First-principles data

At the DFT-HSE06 level, the (010) surface of BaZnP2O7 in P-1 (ending in O over O and O, from the bulk band edges) shows an ionization potential (IP) of 8.35 eV.
At the r²SCAN+rVV10 with HSE06 band edges level, a substitutional magnesium impurity at the scandium site in trigonal Sc2CF2 in No. 164 (under the most favorable growth conditions for the defect) (remark: further charges may be stable) shows a defect formation energy at the valence band maximum (q = -1) of 2.63 eV.
According to DD-RSH-CAM, a vacant magnesium site in cordierite (Al4Mg2Si5O18) has an ε(-/2-) − Ev of 4.24 eV and an Ec − ε(-/2-) of 5.64 eV.
According to r²SCAN+rVV10, the (001) surface of triclinic AlBi2Se2BrCl4 in No. 2 (a half-occupied layer of Cl termination above Al, 2 Cl, a half-occupied layer of Cl and Se) has a vertical relaxation of surface chlorine (negative towards the centre of the slab) of -0.09 Å.
At the r²SCAN with HSE06 band edges level, O on S's site in GeS2 in I-42d (in the growth that favours it most) (remark: further charges may be stable) shows a defect formation energy at the valence band maximum (q = +1) of 0.33 eV and a defect formation energy at the valence band maximum (q = 0) of 0.45 eV.
According to DFT-r2SCAN, the (10-11) surface of hexagonal Pt7Ca10Si3 in No. 193 (a half-occupied layer of Pt termination above Si, Ca, CaPt, Ca, Ca, Ca, Pt, PtSi, Pt, Ca, Ca, Ca, CaPt, Ca, Si, 2 Pt and Si) has a vertical relaxation of surface platinum (negative towards the centre of the slab) of -0.42 Å.
At the DFT-r2SCAN level, a dilute O solute on N's site in Ti3ZnN in Pm-3m (remark: with a chemical potential of -4.36 eV for the replaced atom) shows a solution energy relative to the elemental solute of -5.68 eV.
At the DFT-r2SCAN level, the vacancy-zirconium pair (Va_O–Zr_In) in c-indium(III) oxide shows an association energy (> 0 is attractive) for Zr_In^+ + Va_O^2+ ⇌ (Zr_In-Va_O)^3+ of -1.01 eV and an association energy (> 0 is attractive) for Zr_In^+ + Va_O^+ ⇌ (Zr_In-Va_O)^2+ of -0.80 eV.
At the r²SCAN+rVV10 with HSE06 band edges level, a vacant germanium site in monoclinic Sr2Ge2Se5 in No. 14 (4e Wyckoff site, (x, y, z) = (0.49, 0.02, 0.69)) (remark: further charges may be stable) shows a ZPL (h⁺ capture at q = +1) of 1.17 eV, a lattice relaxation energy for hole capture by the +1 charge state of 0.56 eV, an average phonon energy ⟨ħω⟩ for hole trapping at a defect of charge +1 of 14 meV, a S (Huang–Rhys, lower bound) for h⁺ capture at q = +1 of 38.7, a classical hole capture barrier (q = +1) of 0.16 eV and an emission maximum assuming radiative hole capture by a center of charge +1 of 0.61 eV.
According to DFT-HSE06, the sulfur-bismuth pair (S_Ge–Bi_Ge) in diamond-cubic germanium in No. 227 has a net spin moment at charge +1 of 0 μ_B and a net spin moment at charge -1 of 0 μ_B.
At the r²SCAN+rVV10 level, the (210) surface of NaCl-type calcium telluride (CaTe termination above CaTe) shows a direction-averaged surface stress (tensile positive) of 0.5 N/m.
According to DFT-r2SCAN, a neutral B vacancy in YBO2Se in Cmc21 (B-rich) has an E_f of 6.56 eV.